Simulation summary

[transition-state theory on HSE06-D3(BJ)//r2SCAN+rVV10] α-cristobalite SiO2(101) with 4.9 single silanols per nm², reaction O-SiMe3* + O3 → O-SiMe2(OOOMe)* (oxidant's insertion; following O-H* + SiMe3(NMe2) → O-SiMe3* + HNMe2; the grafted Si is bonded to one O of the surface), 1.63 nm² cell (remark: not checked against measurements; one determinant describes ozone poorly): log10 of the rate constant of crossing the barrier in s⁻¹ (from the adsorbed state, 300 °C) = -0.1, log10 of the rate constant of crossing the barrier in s⁻¹ (from the adsorbed state, 400 °C) = 1.6
[transition-state theory on optB88-vdW//r2SCAN+rVV10] clean tungsten (110) surface, reaction [C4H10O3P]H* + HfCl4 → [C4H10O3P]HfCl3* + HCl at a full inhibitor layer of butylphosphonic acid (bound by BuPO3H2 → PC4H10O3* + ½ H2; 5.4 per nm²), 1.48 nm² cell, gas at 10 Pa (remark: not checked against measurements; from a constrained structure, not a true saddle; with estimated vibrations): log10 of the rate constant of the reaction from the adsorbed state in s⁻¹ (250 °C) = -19.3
[PBEsol ΔSCF on r2SCAN+rVV10 geometries] clean α-Al2O3(0001), surface Al atom (bonded to 3 O, and to O of the adsorbate; 0.4 Å above the adsorbate-free surface's top heavy atom) beside reacted CF3COOH (split into C2F3O2 (on Al) and H (on O)), coverage 0.73 per nm² (remark: its lab check passed, but had no case like this; its calibration, in a metal, may not carry over; other products may be lower): core-level Al 2p3/2 binding energy (from the vacuum level of the adsorbate-free surface, calibrated to one measured line) = 78.42 eV
[r2SCAN+rVV10] polar o-phase (Pca21) Hf0.5Zr0.5O2 (101) film with 8 layers of metal ions and vacuum on both sides, polar axis c, Hf and Zr in alternate planes, with 2 H2O taken up on each face and 1 × (H⁺ taken off on the positive face and H⁺ added on the negative face) per 37 Å² cell (remark: not checked against measurements): surface stress along the cell's 5.04 Å edge (positive if tensile) = 0.35 N/m, surface stress perpendicular to the cell's 5.04 Å edge (positive if tensile) = 1.76 N/m, magnitude of the shear surface stress along the cell's 5.04 Å edge = 0.36 N/m
[rev-vdW-DF2//r2SCAN+rVV10] (0001) LaF3 surface, reaction La(C2H5)2* + F* → La vacancy + LaF(C2H5)2(g) at a top La atom (originally bonded to 9 F), 1.33 nm² cell (remark: not checked against measurements; a state may be metastable): desorption energy of the etch product = 4.86 eV
[DFT-HSE06] cubic dysprosia, B dopant on a Dy site, on the 8a site with 6 O neighbours at a mean 2.28 Å (remark: this charge state isn't settled): distance from the B atom to its nearest neighbour, O (charge 0) = 1.39 Å, displacement of the B atom from the lattice site (charge 0) = 1.19 Å, distance from the B atom to its nearest neighbour, O (charge -1) = 1.38 Å, displacement of the B atom from the lattice site (charge -1) = 1.20 Å
[DFT-r2SCAN] non-crystalline In–Ga–Zn oxide with [In]:[Ga]:[Zn] = 2:1:1, O atom (bonded to 2 In and 1 Zn at 1.88 to 2.12 Å), defect-free, quenched sample 4 (remark: such values missed their lab check; a learned potential made the glass): quadrupole coupling C_Q of ¹⁷O = 4.03 MHz, field-gradient asymmetry η = 0.10
[PBEsol on HSE06 geometries] diamond-cubic germanium in Fd-3m, #227, interstitial O atom next to a vacancy, at the measured lattice, charge -1, spin 1/2, about Cs symmetry, nucleus: Ge with 4 Ge at 2.45 to 2.49 Å, 4.3 Å from the atom with the most spin (remark: probably depends on the cell's size; sensitive to the k-mesh; the isotropic part lacks core polarization): isotropic ⁷³Ge hyperfine coupling a = -10.7 MHz, axial ⁷³Ge hyperfine coupling b (A∥ = a + 2b) = -1.48 MHz
[r2SCAN-D4//ωB97X-D3(BJ)] splitting of a free GeCl3(NiPr2) molecule into neutral GeCl2(NiPr2) and Cl fragments (remark: not checked against measurements): bond dissociation energy at 0 K = 3.63 eV
[optB88-vdW//rev-vdW-DF2] H loss from cyclo[CCHCHCHCHCH]* to the surface, giving cyclo[CCCHCHCHCH]* + H*, on Mo(110) (remark: the same calculation in rev-vdW-DF2 missed its lab check): activation barrier from the adsorbed reactant = 0.90 eV
[PBEsol on r2SCAN geometries] Hf (hafnium) in P63/mmc, #194, interstitial Cu atom (remark: not checked against measurements): solution energy (against bulk Cu) = 2.17 eV
[RPBE on r2SCAN geometries] Cu atom dissolved interstitially in amorphous Ru46W28N26, relaxed from the largest voids, mean over sites (remark: not checked against measurements; a learned potential made the glass; the glass settled further at some sites): solution energy (against bulk Cu) = 0.49 eV
[ωB97M-V/SMD//B3LYP-D4] intermediate in the aqueous cleavage of the Si-H bond of Si(OSiH3)3-H (a cluster model of silicon's native oxide) by F⁻, 3 further explicit waters, etchant at 1 mol/L, associative path; at this point: adduct: Si-H Wiberg bond order (bond to the leaving group) = 0.81, intrinsic atomic orbital charge on the central Si = 1.65 e, intrinsic atomic orbital charge on the leaving H = -0.24 e, Si-F Wiberg bond order (new bond) = 0.43
[RPBE//r2SCAN+rVV10] bare GaAs(001)-c(4×4)α, reaction Al(CH3)3(g) → Al(CH3)2* + CH3* (dissociative adsorption; Al(CH3)2 goes to the As atom and CH3 to the Ga atom) at the two atoms of one dimer (bare Ga and bare As), the dimer is the middle one of its block, 1.28 nm² cell (remark: r2SCAN+rVV10 missed its lab check on barriers): activation barrier (from the adsorbed state) = 0.02 eV, transition-state energy (relative to the separated reactants) = 0.07 eV, reverse barrier = 0.32 eV, overall barrier (largest rise from any state to a later one) = 0.07 eV
[PBE0-D3(BJ)//ωB97X-D3(BJ)] In(C2H5)F2···Al(C2H5)2F product complex formed by gas-phase ligand exchange between InF3 and Al(C2H5)3, singlet (remark: not checked against measurements): enthalpy at 298 K relative to the separated reactants = -360.9 kJ/mol
[ωB97M-V/SMD//B3LYP-D4] second transition state in the aqueous cleavage of the P-O bond of [PH(O)2-OPH(O)2]²⁻ by water, 3 further explicit waters, in pure water, associative path; at this point: P-O breaks (remark: continuum solvation is poor at so high a charge): P-O Wiberg bond order (bond to the leaving group) = 0.26, intrinsic atomic orbital charge on the central P = 1.93 e, intrinsic atomic orbital charge on the leaving O = -1.08 e
[DFT-r2SCAN] amorphous InGaZnO4 of low density (5.53 g/cm³), O atom (bonded to 1 In, 1 Ga and 1 Zn; 2.54 Å from the defect) at an O vacancy (charge +2; the missing O was bonded to 2 In and 1 Ga; nearest metals In at 2.2 Å, Ga at 2.3 Å, In at 2.4 Å, In at 3.3 Å and Ga at 3.6 Å) (remark: such values missed their lab check; a learned potential made the glass): quadrupole coupling C_Q of ¹⁷O = 4.02 MHz, field-gradient asymmetry η = 0.63
[PBEsol ΔSCF on r2SCAN geometries] amorphous HfO2 film with Ti3AlC(001) top and bottom electrodes, Al atom (bonded to 2 O at 1.82 to 1.84 Å and 4 Ti at 2.77 to 2.87 Å; in the electrode's outer plane) in a stack (remark: atoms' shifts narrowly missed their lab check; one small model of the interface; the stack's own moments are left out): core-level Al 2p binding energy (from the Fermi level, calibrated to one measured line) = 73.06 eV
[PBEsol ΔSCF on r2SCAN+rVV10 geometries] clean TiN(100) surface, surface Ti atom (bonded to H and 5 N; 0.1 Å below the adsorbate-free surface's top heavy atom; one of 2 alike) beside intact adsorbed trisilylamine, coverage 0.86 per nm² (remark: its lab check passed, but had no case like this; its calibration, in a metal, may not carry over; at best metastable, as a reacted form is lower): core-level Ti 2p3/2 binding energy (from the Fermi level, calibrated to one measured line) = 454.80 eV
[PBEsol + transition-state theory with r2SCAN vibrations] single titanium atom adsorbed on the Si/Ti-terminated (001) face of TiSi in the FeB structure, ideal cut, lowest-energy termination (remark: the same calculation in r2SCAN missed its lab check on pure metals' adatoms; its lowest form is Ti on Si's site plus Si adatom; uses lower magnetic states in which it wasn't relaxed; this ideal face wouldn't be stable in equilibrium): log10 of the defect's own diffusion coefficient in cm²/s at 300 °C (along [010]) = -7.3, log10 of the surface mass-transport diffusivity δD in cm³/s at 100 °C (along [010], stoichiometric crystal) = -38.2, log10 of the surface mass-transport diffusivity δD in cm³/s at 300 °C (along [010], stoichiometric crystal) = -28.5, log10 of the surface mass-transport diffusivity δD in cm³/s at 400 °C (along [010], stoichiometric crystal) = -25.8
[HSE06 + Boltzmann transport with a constant relaxation time] Ti2Sn3 in Cmce, #64, r2SCAN structure, axes a < c < b (remark: the same calculation in r2SCAN missed its lab check on Hall coefficients for a constant mean free path; the mean Hall coefficient's sign depends on the scattering that is assumed; so anisotropic that a polycrystal's value can lie far from the mean): ordinary weak-field Hall coefficient at 295 K (negative if electron-like) (field along a) = -2.37 ×10⁻¹⁰ m³/C, ordinary weak-field Hall coefficient at 295 K (negative if electron-like) (field along b) = -2.79 ×10⁻¹⁰ m³/C, ordinary weak-field Hall coefficient at 295 K (negative if electron-like) (field along c) = -12.7 ×10⁻¹⁰ m³/C, ordinary weak-field Hall coefficient at 295 K (negative if electron-like) (averaged over directions) = -5.94 ×10⁻¹⁰ m³/C
[DFT-r2SCAN] a-GaZnO (Ga:Zn = 5:1), O atom (bonded to 3 Ga; 3.63 Å from the defect) at an O vacancy (charge 0; the missing O was bonded to 3 Ga; nearest metals Ga at 1.5 Å, Ga at 1.9 Å, Ga at 2.5 Å, Ga at 3.1 Å and Ga at 3.5 Å) (remark: such values missed their lab check; a learned potential made the glass): quadrupole coupling C_Q of ¹⁷O = 5.20 MHz, field-gradient asymmetry η = 0.39
[DFT-r2SCAN] RuAl (ruthenium aluminide) in Pm-3m, #221, Nb dopant on a Ru site: relaxation volume (216-site supercell) = 7.4 Å³, distance from the defect atom to the nearest Al atom = 2.77 Å, Bader charge of the Nb defect atom = 0.81 e
[ωB97M-V without VV10//ωB97X-D3(BJ)] gaseous InMe(OtBu), name: (tert-butoxo)(methyl)indium (remark: not checked against measurements): mean static electronic polarizability = 17.4 Å³
[harmonic transition-state theory on optB88-vdW//rev-vdW-DF2] reaction Al(N(CH3)2)(CH3)2* → Al(N(CH3)2)(CH3)* + CH3* on Al/Sc-terminated Al3Sc(111) (remark: the same calculation in rev-vdW-DF2 missed its lab check on barriers): log10 of the forward rate constant in s⁻¹ (200 °C) = 7.1, log10 of the forward rate constant in s⁻¹ (300 °C) = 8.1, log10 of the forward rate constant in s⁻¹ (400 °C) = 8.9, log10 of the backward rate constant in s⁻¹ (300 °C, per site at unit coverages) = 6.6, log10 of the reaction probability per collision from the gas (300 °C) = 0.0
[PBEsol on HSE06 geometries] hafnon (hafnium silicate), O vacancy next to the Hf vacancy, charge -3, spin 1/2, about Cs symmetry, nucleus: Hf with 8 O at 2.11 to 2.26 Å, 3.65 Å from the atom with the most spin (remark: the isotropic part lacks core polarization): isotropic ¹⁷⁷Hf hyperfine coupling a = 34.7 MHz, axial ¹⁷⁷Hf hyperfine coupling b (A∥ = a + 2b) = 2.47 MHz
[DFT-r2SCAN] wurtzite AlN in P63mc, Si migration by the interstitial mechanism, path: the lowest for long-range travel within one plane, charge +4 (remark: depends on the cell's size; a rival form or path lies close; not checked against measurements): migration barrier at a hydrostatic volume change of -1.5% = 3.039 eV, migration barrier at a hydrostatic volume change of +1.5% = 2.715 eV, migration barrier at -2% biaxial strain in the (001) plane = 2.983 eV, migration barrier at +2% biaxial strain in the (001) plane = 2.742 eV, migration barrier at -1% strain under uniaxial stress along [100] in the most favourable orientation = 2.907 eV, migration barrier at +1% strain under uniaxial stress along [100] in the most favourable orientation = 2.863 eV
[DFT-r2SCAN] oxygen vacancy (V_O) in amorphous indium gallium oxide with In:Ga = 2:1, 180-atom sample no. 2, Fermi level at the conduction band minimum, against ½O2 (remark: a learned potential made the glass; not checked against measurements; the highest saddle's energy is only estimated): lowest formation energy plus long-range migration barrier (charge +2) = 2.90 eV
[r2SCAN+rVV10] O-doped wurtzite Ga0.75Sc0.25N with O on 12.5% of anion sites and charge-compensating vacancies on 4.17% of cation sites, stress-free, one quasi-random Ga34Sc12N42O6 cell, single domain (remark: this method missed its lab check): piezoelectric constant d33 = 9.4 pm/V, piezoelectric constant d31 = -3.5 pm/V, piezoelectric constant d15 = -3.2 pm/V, piezoelectric constant d33,f of a clamped film (along c) = 6.32 pm/V
[PBEsol + SOC + Landauer transport] hcp Ru(0001) / Hf-terminated CuAl2-type Hf2Si(110) junction, listed from the bottom up, matched at 4:1 surface cells, strained by up to 2.3%, each crystal's close-packed rows turned from the last one's by 27° (remark: the same calculation in r2SCAN missed its lab check on sharp joins of pure metals; an idealized interface): specific resistance = 5.04 fΩ m², mean electron reflection probability (incident from the lower Ru) = 91.5 %, mean electron reflection probability (incident from the upper Hf2Si) = 52.4 %, Landauer conductance per area = 0.1428 ×10¹⁵ S/m²
[ωB97M-V without VV10//ωB97X-D3(BJ)] gaseous SiF(NMe2)3, name: tris(dimethylamino)fluorosilane: dipole moment = 1.90 D
[transition-state theory on ωB97M(2)//PBE0-D3(BJ)] gas-phase reaction WOCl4 + SiH4 → W(O)HCl3 + SiH3Cl (remark: not checked against measurements): log10 of the rate per molecule in s⁻¹ under 100 Pa of the co-reactant (200 °C) = -5.8, log10 of the rate per molecule in s⁻¹ under 100 Pa of the co-reactant (300 °C) = -4.3, log10 of the rate per molecule in s⁻¹ under 100 Pa of the co-reactant (400 °C) = -3.2